Simulation summary

reduced-density amorphous InGaZnO4 (ρ = 5.24 g cm⁻³), In atom (bonded to 5 O; to 6 O without the defect; 2.49 Å from the defect) at an O vacancy holding one H (charge +1; as H on metal; the missing O was bonded to 2 In, 1 Ga and 1 Zn; nearest metals Ga at 1.8 Å, Zn at 2.0 Å, In at 2.5 Å, In at 3.1 Å and In at 3.7 Å)
functional: LAK on r²SCAN geometries
remark: such values missed their lab check, which had only other elements; a learned potential made the glass
¹¹⁵In C_Q: -275 MHz

amorphous ternary oxide containing indium and gallium in a mole ratio of 3 to 1, In atom (bonded to 6 O at 2.11 to 2.43 Å), pristine, quenched model 1
functional: r2SCAN
remark: such values missed their lab check, which had only other elements; a learned potential made the glass; the sign means little, as η is near 1
¹¹⁵In C_Q: -187 MHz
quadrupolar asymmetry parameter η_Q: 0.98

amorphous InGaZnO_x (In/Ga/Zn molar ratio 10/1/1), In atom (bonded to 5 O and 1 H; to 6 O without the defect; 2.12 Å from the defect) at an O vacancy holding one H (charge -1; as H on metal; the missing O was bonded to 4 In; nearest metals In at 1.7 Å, In at 1.9 Å, In at 2.2 Å, In at 3.1 Å and In at 3.7 Å)
functional: HSE06 on r²SCAN geometries
remark: such values missed their lab check, which had only other elements; a learned potential made the glass; it may ionize in a larger cell; metals trap two of the electrons, and in HSE06 such forms are almost never as stable as charge +1
¹¹⁵In C_Q: -164 MHz

amorphous InGaZnO_x (In/Ga/Zn molar ratio 2/1/1), In atom (bonded to 5 O; 3.18 Å from the defect) at interstitial H (charge +1; as a hydroxyl; nearest metals Zn at 2.3 Å, In at 2.6 Å, In at 2.7 Å, In at 2.9 Å and In at 2.9 Å)
functional: r2SCAN
remark: such values missed their lab check, which had only other elements; a learned potential made the glass
¹¹⁵In C_Q: 208 MHz
quadrupolar asymmetry parameter η_Q: 0.41

In2O3 in the amorphous phase, In atom (with a share of the trapped electrons; neighbours O at 2.12, 2.15, 2.28, 2.28 and 2.44 Å; nearest metal In at 3.09 Å; 2.09 Å from the defect) at an O vacancy (charge 0; the missing O was bonded to 3 In; nearest metals In at 1.7 Å, In at 2.1 Å, In at 2.3 Å, In at 3.3 Å and In at 4.0 Å)
functional: r2SCAN
remark: such values missed their lab check, which had only other elements; a learned potential made the glass; the structure isn't a minimum in HSE06; it may ionize in a larger cell
¹¹⁵In C_Q: -272 MHz
quadrupolar asymmetry parameter η_Q: 0.84

amorphous In-Ga-Zn oxide (In:Ga:Zn = 2:1:2), In atom (bonded to 6 O at 2.14 to 2.37 Å), defect-free, quenched sample 4
functional: LAK on r²SCAN geometries
remark: such values missed their lab check, which had only other elements; a learned potential made the glass
¹¹⁵In C_Q: 153 MHz

amorphous ternary oxide containing indium and zinc in a mole ratio of 2 to 1, In atom (bonded to 6 O; to 5 O without the defect; 3.73 Å from the defect) at an O vacancy holding one H (charge +1; as H on metal; the missing O was bonded to 3 In; nearest metals In at 2.0 Å, In at 2.1 Å, In at 2.8 Å, In at 3.3 Å and In at 3.7 Å)
functional: LAK on r²SCAN geometries
remark: such values missed their lab check, which had only other elements; a learned potential made the glass
¹¹⁵In C_Q: -203 MHz

amorphous InGaZnO_x (In/Ga/Zn molar ratio 4/2/3), In atom (with a share of the trapped electrons; neighbours O at 2.10, 2.16, 2.20 and 2.56 Å; nearest metal In at 2.83 Å; 5.02 Å from the defect) at interstitial H (charge -1; as a hydroxyl; nearest metals Ga at 2.4 Å, Zn at 2.6 Å, Zn at 2.8 Å, In at 2.9 Å and Ga at 3.0 Å)
functional: r2SCAN
remark: such values missed their lab check, which had only other elements; a learned potential made the glass; metals trap two of the electrons, and in HSE06 such forms are almost never as stable as charge +1
¹¹⁵In C_Q: -169 MHz
quadrupolar asymmetry parameter η_Q: 0.69

amorphous InGaZnO_x (In/Ga/Zn molar ratio 3/1/1), In atom (bonded to 5 O; 3.84 Å from the defect) at interstitial H (charge +1; as a hydroxyl; nearest metals In at 2.4 Å, In at 2.8 Å, Zn at 2.8 Å, In at 2.8 Å and In at 2.9 Å)
functional: r2SCAN
remark: such values missed their lab check, which had only other elements; a learned potential made the glass
¹¹⁵In C_Q: 168 MHz
quadrupolar asymmetry parameter η_Q: 0.32